DFT results

r2SCAN predicts that a substrate-free layer, 1.17 nm thick, parallel to the (001) plane of tetragonal MoSi₂ [I4/mmm] (9 atomic layers thick, terminated on each side by Si 1.29 Å above the next Mo plane before relaxation, ordered top-side Cl adsorption at 9.7×10¹⁴ atoms/cm²) (remark: not checked against measurements; the adsorbed atoms are so close that they probably repel and overlap) has a surface binding energy per adsorbed Cl atom with respect to ½ Cl₂ (negative if favourable, not ZPE-corrected) of -2.18 eV.

ωB97X-D3(BJ) predicts that the gas-phase ligand exchange MoH2Cp2 + Al(CH3)2Cl → MoHCp2Cl + AlH(CH3)2 has a length of the newly formed Al–H bond in the second product of 1.59 Å, a MBO(Al–H) for the new bond in the second product of 0.94 and a Hirshfeld charge of the aluminum atom in the second product of 0.55 e.

RPBE on r2SCAN geometries gives Ti on Pt's site at the intrinsic stacking fault on (111) in Pt [Fm-3m] (remark: not checked against measurements) a ΔE_seg (site adjacent to the fault plane, nearest position, negative = segregation favored) of -0.021 eV and a segregation energy at the lowest-energy site near the fault (negative = bound) of -0.056 eV.

rev-vdW-DF2 gives IrH(PF₃)₄ adsorbed on Ir(111) already carrying 5.0 O adatoms per square nanometre (supercell area of 1.61 nm²) a maximum Ir-P bond length within the adsorbate of 2.25 Å, a maximum F-P bond length within the adsorbate of 1.58 Å and an Ir–H bond length in the adsorbate of 1.65 Å.

harmonic transition-state theory on RPBE//rev-vdW-DF2 predicts that the reaction CH2CC* → CHCC* + H* on Ru(10-11) has a log10 of the forward rate constant in s⁻¹ at 200 °C of 8.2, a log10 of the forward rate constant in s⁻¹ at 300 °C of 9.1, a log10 of the forward rate constant in s⁻¹ at 400 °C of 9.7 and a log10 of the backward rate constant in site⁻¹ s⁻¹ at 300 °C and unit coverages of 6.7.

PBEsol predicts that planar-constrained hexagonal h-GaN with 25% of the cations replaced by Mg and 25% by Zr (σ = 0, single SQS configuration, Ga₂₄Mg₁₂Zr₁₂N₄₈) (remark: not checked against measurements) has an a-axis lattice constant of 3.508 Å and a c lattice parameter of 4.548 Å.

G0W0 from r2SCAN + r2SCAN relaxation energies gives Cu on Hf's site in monoclinic HfO2 [P21/c] (remark: less sure for a partly filled d or f shell; the host's gap may be too narrow; not converged with the cell's size; not checked against measurements) a (2+/1+) level relative to the valence band maximum of 0.40 eV and a (2-/3-) level relative to the valence band maximum of 4.86 eV.

scalar-relativistic Hartree-Fock gives an isolated pair of neutral Se and Bi atoms (lowest electronic state found, spin-unrestricted) (remark: unlike r2SCAN's) a N_α − N_β at R = 0.5 Å of 5, a N_α − N_β at R = 0.6 Å of 5 and a N_α − N_β at R = 0.7 Å of 1.

r2SCAN+rVV10 gives the reaction Ta(NMe2)5 → Ta(NMe2)4* + NMe2* (Ta(NMe2)5 = pentakis(dimethylamido)tantalum) at a full inhibitor layer of bis(dimethylamino)dimethylsilane (bound by SiMe2(NMe2)2 → SiC4H12N* + C2H6N*; 1.3 per nm²) on pristine W(110) (surface cell area 1.48 nm²) (remark: not checked against measurements; the inhibitors move aside, over an unknown barrier) a transition-state energy relative to the separated reactants of 2.27 eV, an E_a from the adsorbed state of 3.01 eV and an inhibitor-induced shift in transition-state energy (inhibited minus uninhibited surface, each at its best site) of 4.81 eV.

r2SCAN predicts that GaN (P63mc) with Zn on 6.25% of the Ga sites (2.7×10²¹ cm⁻³) (periodic array of neutral dopants, at the undoped r2SCAN lattice, no spin-orbit coupling) (remark: not checked against measurements; one dopant per cell can't show mixed charge states) has a free holes per dopant of 1.

HSE06 gives interstitial hafnium (Hfᵢ) in diamond cubic Si [Fd-3m] (charge +1, spin 3/2, about Td symmetry, nucleus: Si with 4 Si at 2.35 to 2.36 Å, 5.96 Å from the atom with the most spin, mean of 12 alike) (remark: the isotropic part lacks core polarization) a ²⁹Si HFC A_xx (principal value of smallest magnitude) of -3.69 MHz, a median-magnitude eigenvalue of A(²⁹Si) of -3.73 MHz and a silicon-29 hyperfine interaction along the principal axis of strongest coupling of -4.42 MHz.

r2SCAN+rVV10 gives a loss peak (mostly the O-H stretch of weakly hydrogen-bonded OH bonded to Si) in the infrared difference spectrum (after less before, reacting groups only, field normal to the surface, 20 cm-1 line width) of the step O-H* + HfCp(NMe2)3 → O-Hf(C5H5)(NMe2)2* + HNMe2 on Q³ α-cristobalite SiO₂(101) surface (4.9 SiOH nm⁻²) (1.6 nm² surface cell) (remark: not checked against measurements; the product may have lower forms) an I_IR lost per cell (one line of equal height) of 36 km/mol.

scalar-relativistic r2SCAN gives an isolated system of one neutral helium atom and one neutral magnesium atom (most stable electronic state found within the spin-unrestricted approach) a ⟨S²⟩ at 0.25 Å of 2.01, a ⟨S²⟩ at 0.3 Å of 2.01, a ⟨S²⟩ at 0.35 Å of 2.01, a ⟨S²⟩ at 0.4 Å of 2.00, a ⟨S²⟩ at 0.45 Å of 2.00 and a ⟨S²⟩ at 0.5 Å of 0.00.

LAK on r2SCAN geometries predicts that an H atom (neighbours Zn at 1.75 Å (which has 2 O), Zn at 1.77 Å (3 O); nearest O at 2.61 and 2.91 Å) at an O vacancy holding two H (charge +1; as two H on metals; the missing O was bonded to 1 Ga and 2 Zn; nearest metals Zn at 1.8 Å, Ga at 2.2 Å, Zn at 2.5 Å, Zn at 3.3 Å and Ga at 3.7 Å) in a-InGaZnO₄ at a low density of 5.53 g/cm³ (remark: a learned potential made the glass; the structure isn't a minimum in HSE06; this form is never the stable one in HSE06) has an isotropic hyperfine coupling a_iso(¹H) of 428 MHz, a smallest-magnitude principal value of the ¹H hyperfine tensor of 428 MHz, a middle eigenvalue of the ¹H hyperfine matrix (ordered by magnitude) of 428 MHz and a ¹H hyperfine coupling tensor principal component (largest in magnitude) of 429 MHz.

HSE06 gives nitrogen substituting for oxygen in amorphous indium gallium oxide with In:Ga = 1:1 (in place of an O atom that had two Ga neighbors at 1.84 and 1.85 Å and one In neighbor at 2.18 Å) (remark: a learned potential made the glass; not checked against measurements, and a related check on crystals missed; one site in one model) a (1+/1-) level relative to the valence band maximum of 1.25 eV.

harmonic transition-state theory on r2SCAN+rVV10//rev-vdW-DF2 predicts that the fragmentation of adsorbed CH₂NH₂ into CH₂ and NH₂ adspecies on Al-terminated Al₃Ti(110) (remark: the same calculation in rev-vdW-DF2 missed its lab check on barriers) has a log10 of the forward rate constant in s⁻¹ at 200 °C of 0.8, a log10 of the forward rate constant in s⁻¹ at 300 °C of 3.1, a log10 of the forward rate constant in s⁻¹ at 400 °C of 4.7 and a log10 of the backward rate constant in site⁻¹ s⁻¹ at 300 °C and unit coverages of -5.6.